| Compound | Space group | Method | Result |
|---|---|---|---|
| Ge2Ru | I4/mcm, tetragonal | r²SCAN | D_calc 8.789 g/cc; average nearest-neighbor distance ⟨dNN⟩ 2.547 Å; lattice parameter a 5.797 Å; c lattice constant 5.539 Å; ⟨d⟩ from the Ge site to its 15 NNs 2.992 Å |
| AsCuK4LiP | Cm, monoclinic | PBEsol | theoretical minimum direct band gap 1.217 eV |